Computed values

Compound  Symmetry  Functional  Result
SrNbF6  C2  r2SCAN  shortest Nb–F distance 1.97 Å; shortest Sr–F distance 2.41 Å
Sc6Sb5Se  C2/m, #12  r2SCAN  shortest Sc–Se distance 2.85 Å; shortest Sc–Sb distance 2.91 Å
ordered Pt2Ge0.5Si0.5  P4/mmm, #123  r2SCAN  shortest Pt–Si distance 2.47 Å; shortest Pt–Ge distance 2.55 Å
Ti2NiRhSb2  R3m, #160  r2SCAN  shortest Ti–Ni distance 2.54 Å; shortest Ni–Sb distance 2.57 Å; shortest Ti–Rh distance 2.60 Å
Ba3Cu2F12  Pnnm, #58  r2SCAN  shortest Cu–F distance 1.85 Å; shortest Ba–F distance 2.60 Å
Tl3PaF7  Cm, #8  r2SCAN  shortest Pa–F distance 2.20 Å; shortest Tl–F distance 2.53 Å
PmHTe  P-6m2  r2SCAN  shortest Pm–H distance 2.37 Å; shortest Pm–Te distance 3.21 Å
ordered Sc2In0.5Al0.5  P-6m2, #187  r2SCAN  shortest Sc–Al distance 2.86 Å; shortest Sc–In distance 2.86 Å; nearest-neighbour spacing d(Sc–Sc) 3.01 Å
MnSe2Br  C2/m, #12  r²SCAN+rVV10  shortest Mn–Br distance 2.36 Å; nearest-neighbour spacing d(Se–Se) 2.37 Å; shortest Mn–Se distance 2.45 Å
CoInGa2O6  C2/c, #15  r²SCAN+U  shortest Ga–O distance 1.84 Å; shortest Co–O distance 1.90 Å; shortest In–O distance 2.13 Å
Ca3NpPu2N6  C2/m, #12  r2SCAN  shortest Np–N distance 2.25 Å; shortest Pu–N distance 2.37 Å; shortest Ca–N distance 2.55 Å
TiVMo  P3m1, #156  r2SCAN  shortest V–Mo distance 2.62 Å; shortest Ti–Mo distance 2.66 Å
ordered ZrTe1.5Se0.5  P-3m1, #164  r²SCAN+rVV10  shortest Zr–Se distance 2.71 Å; shortest Zr–Te distance 2.90 Å
CaY2Ga6  P6/mmm  r2SCAN  nearest-neighbour spacing d(Ga–Ga) 2.40 Å; shortest Y–Ga distance 3.21 Å; shortest Ca–Ga distance 3.22 Å
CuZnCl4  P-1, #2  r²SCAN+rVV10  shortest Cu–Cl distance 2.29 Å; shortest Zn–Cl distance 2.37 Å
ScPdZn4  F-43m  r2SCAN  nearest-neighbour spacing d(Zn–Zn) 2.51 Å; shortest Pd–Zn distance 2.95 Å; shortest Sc–Zn distance 2.95 Å